With transition-state theory on r2SCAN+rVV10, we obtain for Si2Cl6 adsorbed on a full inhibitor layer of butanethiol (bound by BuSH → C4H9S* + ½ H2; 6.1 per nm²) on clean Cu(111) surface (1.48 nm² supercell, gas pressure 10 Pa) (remark: not checked against measurements; with estimated vibrations) a common logarithm of the fraction of sites occupied by the intact molecule at equilibrium at 400 °C, disregarding reactions of -11.5.

With r2SCAN+rVV10, we obtain for one Ag atom on free-standing monolayer 1H-MoS2 with two S vacancies, one in each face and as close as they can be (at the transition state for passing through) an out-of-plane distance from the center plane of the sheet of 0.00 Å, an electrons lost by Ag according to Bader charge analysis of -0.29 e, a Hirshfeld magnetic moment of Ag of 0.09 Bohr magnetons, a total spin moment M_tot of 1 Bohr magnetons, a shortest Ag-Mo distance of 2.50 Å and a distortion energy of the sheet of 4.77 eV.

With harmonic transition-state theory on r2SCAN+rVV10//rev-vdW-DF2, we obtain for H atom transfer from adsorbed CHNH to the Si-terminated TaSi2(10-12) surface, leaving CNH* (remark: the same calculation in rev-vdW-DF2 missed its lab check on barriers; the surface itself rearranges) a log₁₀ of the forward rate constant kf (s⁻¹) at 200 °C of 1.9, a log₁₀ of the forward rate constant kf (s⁻¹) at 300 °C of 4.0, a log₁₀ of the forward rate constant kf (s⁻¹) at 400 °C of 5.4 and a log10 of the reverse rate constant in s⁻¹ at 300 °C, per site at unit coverages of 3.4.

With rev-vdW-DF2, we obtain for an ordered monolayer of the carboxylic acid C12H22O2 (R-COOH → RCOO* + H*, R = undec-10-enyl, H* on a surface anion) on bare (0001) surface of α-Al2O3 (5.11 molecules per square nanometre, with 1 in the computational cell) (remark: this kind of calculation missed its lab check; such changes were mostly too negative) a ΔΦ (vacuum level shift, no band bending) of -0.04 eV.

With DFT-PBEsol, we obtain for the band of the Si-O stretch of OH bonded to Si (mixed with the motion of the slab's own bonds; one mode per cell) at the reacting site after the step O-H* + SiPh(OMe)3 → O-SiPh(OMe)2* + MeOH on SiO2 (amorphous, surface OH: 4.1 nm⁻²) (1.5 nm² supercell) (remark: not checked against measurements; one small patch, and a learned potential made the glass; the product may have lower forms) an IR intensity per cell with the field normal to the surface of 34 km/mol.

Calculations on the reaction HCl(g) → HCl(surface, split or whole) on hydroxylated monoclinic HfO2(-111) with 2.3 terminal and 2.3 bridging OH per nm², after adsorption of 3.1 HCl per nm² (surface unit cell of 1.31 nm²) with (RPA+rSE)@PBEsol//r2SCAN+rVV10 (remark: not checked against measurements; a rebuilt layer, which a real surface needn't reach; rSE may overbind here) yield a mean reaction energy between zero coverage and this coverage of -1.60 eV.

Calculations on intact adsorbed Hf(NMe2)4 on bare NiAl(110) (coverage 1.08 per nm²) with r2SCAN on r2SCAN+rVV10 geometries yield a work function Φ of the adsorbate/substrate system of 3.41 eV.

With LAK on r2SCAN geometries, we obtain for a Ga atom (bonded to 4 O at 1.84 to 1.93 Å) in amorphous 2:2:1 indium-gallium-zinc oxide (quenched sample no. 6, free of defects) (remark: such values missed their lab check; a learned potential made the glass) a ⁷¹Ga quadrupolar coupling constant C_Q of 12.4 MHz.

With CCSD(T)//PBE0-D3(BJ), we obtain for the gas-phase reaction Fe(C4H6)(CO)3 → Fe(C4H6)(CO)2 + CO (C4H6: butadiene) (remark: a ground state's spin is unsure; a large T1 diagnostic) a bond dissociation enthalpy at 298 K of 202.8 kJ mol⁻¹.

Calculations on *CH3Cl → *CH3 + *Cl over Ni(111) with rev-vdW-DF2 (remark: this method missed its lab check) yield an ETS − EIS, with the adsorbed reactant as initial state of 0.59 eV and an apparent activation barrier, referenced to the gas-phase reactant of 0.10 eV.

With ωB97M-V//PBE0-D3(BJ), we obtain for the gas-phase reaction Al(CH3)2Cl → Al(CH3)Cl + CH3 (remark: not checked against measurements) a 298 K enthalpy of reaction of 356.0 kJ mol⁻¹.

Calculations on the asymmetric 21.8° grain boundary (1 -5 3)/(1 -17 5) (Σ21) in CsCl-type IrAl with DFT (r2SCAN) yield a largest void radius, taken to atomic centers with no atomic radius subtracted of 2.43 Å.

With PBE0-D3(BJ)//ωB97X-D3(BJ), we obtain for the bimolecular gas-phase insertion step SiCl2 + SnCl4 → Sn(SiCl3)Cl3 (remark: the same calculation in ωB97M-V missed its lab check on activation energies) a Δ‡H at 298 K (singlet PES, referenced to separated reactants) of -21.1 kJ mol⁻¹.

Calculations on *Mo(HI)(NH)I2 → *Mo(NH)I2 + *HI on β-Mo2N(001) (Mo/N-terminated) with optB88-vdW//rev-vdW-DF2 (remark: this method puts whole depositions too far uphill; a bond is so stretched that an adsorbate may be little more than its pieces; the program warned about an electronic state) yield an energy of reaction with all species adsorbed separately of -0.22 eV.

Calculations on the 4H polytype of SiC (P6₃mc) with aluminum substituted for 2.78% of its silicon atoms (1.3×10²¹ dopants per cm³) (ordered array of neutral impurities on hexagonal (h) sites, 4 nearest-neighbor C, pure host's r2SCAN lattice, local symmetry 3m, spin-orbit coupling neglected) with HSE06 on r2SCAN geometries (remark: not checked against measurements; another form is close in energy, and other methods may prefer it) yield a p/NA of 1.

Calculations on the aqueous cleavage of the Si-O bond of Si(OH)3-OC2H5 (a cluster model of deposited SiO2) by HF2⁻ (explicit solvation by 3 further H2O, 1 mol dm⁻³ etchant, by an associative mechanism) with r2SCAN-D4/SMD//B3LYP-D4 (remark: this method missed its lab check; the change with temperature is unreliable) yield a log10 of the pseudo-first-order Eyring rate constant per bond in s⁻¹ at 80 °C and 1 mol/L etchant of 4.6.

With DFT (r2SCAN), we obtain for Ni_Nb substitutional defect in amorphous Ni60Nb40 (averaged over the different sites) (remark: not checked against measurements; a learned potential made the glass; only 2 sites gave a value) a substitutional defect formation energy (bulk Ni and bulk Nb reservoirs) of 0.50 eV.

With rev-vdW-DF2, we obtain for SiCl2I2 adsorbed on Si-terminated CoSi2(111) a r(Cl–Si) within the adsorbate of 2.05 Å and a r(Si–I) within the adsorbate of 2.45 Å.

Calculations on gaseous Ta(NH2)2 (name: diamidotantalum) with B2GP-PLYP-D3(BJ)//ωB97X-D3(BJ) (remark: not checked against measurements) yield a vertical ionization potential of 6.54 eV.

Calculations on an F atom (in CH2F; bonded to C) of reacted CH2F2 (split into CH2F (on Si) and F (on Si)) on clean (010)-oriented NiSi surface (Pnma convention, b shorter than a and c) (at a coverage of 0.89/nm²) with r2SCAN on r2SCAN+rVV10 geometries (remark: the thin slab distorts; the surface is metastable, as it has a lower form; other products may be lower) yield a ground-state q_Bader(F) of -0.67 e, a final-state Bader charge of F, including the core-hole charge of 0.02 e and an adsorbate Bader electron gain in the core-hole state (overstates charge transfer) of 0.42.

With r2SCAN with HSE06 band edges, we obtain for F on O's site in HfZrO4 [Cmmm] (on the 4g site with 1 Hf + 2 Zr neighbours at a mean 2.10 Å) (remark: a further charge may be stable; this method missed its lab check) a most positive thermodynamically stable charge state of 1 e and a lowest thermodynamically stable charge state of 0.00 e.

Calculations on a short-circuited Ti(0001)/wurtzite Al0.67Sc0.33N(0001)/Ti(0001) capacitor (hcp titanium contacts strained to fit a film 8 cation layers thick, ordered alloy with the less common cation in zigzag chains, single polarization domain) with r2SCAN+rVV10 (remark: the same calculation in HSE06 missed its lab check; an electrode reconstructed; an interface reacted) yield an n-type SBH (polarization away from the interface) of 0.85 eV, a Φn (P pointing toward the interface) of 1.13 eV, a hole SBH at the interface on the tail side of the polarization vector of 2.39 eV and a hole Schottky barrier height with polarization pointing toward the interface of 2.11 eV.

With rev-vdW-DF2, we obtain for monolayer puckered GeS (free-standing) containing C_S (remark: not checked against measurements) a formation energy when neutral (from graphite and α-S) of 4.09 eV.

With r2SCAN (VASP), we obtain for O on As's site at the extrinsic stacking fault on (111) in GaAs [F-43m] (charge +1) (remark: not checked against measurements; uncertain by about 0.005 eV from the potential step across the fault) a dopant segregation energy at the site closest to the fault plane, taken from the side of the polar fault with the lower dopant energy, negative values meaning segregation is favored of 0.021 eV and a dopant segregation energy at the most favorable site near the fault, taken from the side of the polar fault with the lower dopant energy, negative values meaning segregation is favored of -0.049 eV.

Calculations on an In atom (neighbours O at 2.14, 2.18, 2.19, 2.23, 2.24 and 2.35 Å; nearest metal Ga at 2.96 Å; 4.55 Å from the defect) at interstitial H (charge 0; as H on metal; nearest metals Zn at 1.8 Å, Zn at 1.9 Å, In at 2.5 Å, Ga at 2.8 Å and Zn at 3.4 Å) in amorphous InGaZnO4 (cooled at 3 K/ps) with DFT (r2SCAN) (remark: a learned potential made the glass; the structure isn't a minimum in HSE06; this method's Ga and In couplings were 30 to 70% too small in two measured radicals; the isotropic part lacks core polarization; this form is never the stable one in HSE06) yield an a_iso(¹¹⁵In) of -33.9 MHz, an A_min(¹¹⁵In) (hyperfine principal value of smallest magnitude) of -31.8 MHz, a principal value of A(¹¹⁵In) with the second-largest magnitude of -34.6 MHz and a ¹¹⁵In hyperfine coupling tensor principal component (largest in magnitude) of -35.3 MHz.

With DFT (r2SCAN), we obtain for an extra Rh atom in amorphous ZrB2 (relaxed from the largest voids, mean over sites) (remark: this method missed its lab check; a learned potential made the glass; other atoms move most in some hops; single hops understate the barrier to diffusion) a migration barrier of the lowest-energy single hop, relative to its starting site of 2.16 eV and a saddle-point energy of the lowest-barrier hop relative to bulk Rh of 1.39 eV.

Calculations on 1/2[1-10](111) slip in cubic boron nitride [F-43m] (shuffle plane, p-type with a carrier density of 10×10²⁰ cm⁻³) with DFT (r2SCAN) (remark: not checked against measurements) yield a γus (normal and lateral relaxation) of 6766 mJ/m² and a normalized displacement at the GSFE curve maximum, with sideways relaxation also allowed of 0.5.

Calculations on the aqueous cleavage of the Si-O bond of SiF3-OSi(OH)3 (a cluster model of SiO2) by H3PO4 with H3O⁺ (3 further explicit waters, etchant at 1 mol/L, its parts already together, a second alternative to the lowest path found, associative path) with ωB97M-V/SMD//B3LYP-D4 (remark: this method missed its lab check) yield a ΔG‡ at 25 °C (maximum rise in G from the reactants or any prior minimum) of 57.4 kJ mol⁻¹.

Calculations on Al substituting for Si complexed with a H interstitial in beta-silicon nitride (most stable geometry for each charge state) with DD-r2SCAN (remark: not checked against measurements) yield a lowest principal elastic dipole moment at charge 0 (positive sign: defect expands the lattice) of 8.1 eV, an intermediate eigenvalue of the elastic dipole tensor in charge state 0 (positive for lattice expansion) of 11.0 eV and a P1 in the 0 charge state (elastic dipole principal values ordered P1 ≥ P2 ≥ P3, positive for dilatation of the crystal) of 11.2 eV.

Calculations on the reaction AlH2(MeCp)* → AlH2* + (MeCp)* on Al/Sc-terminated Al3Sc(111) with RPBE//rev-vdW-DF2 (remark: this method puts whole depositions too far uphill) yield an energy of reaction with all species adsorbed separately of -0.47 eV.

Calculations on the gas-phase dissociative electron attachment e⁻ + YH(OEt)2 → Y(OEt)2⁻ + H with ωB97M-V//ωB97X-D3(BJ) (remark: not checked against measurements) yield a minimum energy thermochemically required for the reaction at 0 K of 2.23 eV.

With DFT-PBEsol, we obtain for the band of the Si-H stretch of SiH bonded to three C (4 modes per cell) at the reacting site before the step Si-H* + SiMe3(NMe2) → Si-SiMe3* + HNMe2 on H/4H-SiC(0001) (1 ML, Si on-top sites) (1.0 nm² supercell) an avg. bond length (stretching bonds) of 1.505 Å.